RuO2 (P42/mnm), interstitial P, under 1 bar each of PH3 and H2, if no compound forms | RPBE on rescaled r2SCAN geometries (remark: not checked against measurements; run without spin, though r2SCAN would give the crystal moments; beyond the dilute limit, so only a formal value) | log₁₀ solubility of P (P/host atomic ratio) at 800 °C: -1.1
orthorhombic dinickel silicide (Pnma), phosphorus interstitial defect, kick-out configuration with P on the Si site, in equilibrium with 1 bar PH₃ and 1 bar H₂, provided no compound precipitates | r2SCAN+rVV10 on rescaled r2SCAN geometries (remark: not checked against measurements; the lowest interstitial has a host atom off its site, which may take a high barrier to reach; in the undisturbed crystal it would dissolve less, bind to vacancies more strongly and perhaps move faster) | log₁₀ solubility of P (P/host atomic ratio) at 100 °C: -41.8 | log₁₀ solubility of P (P/host atomic ratio) at 400 °C: -23.1 | log₁₀ solubility of P (P/host atomic ratio) at 800 °C: -14.3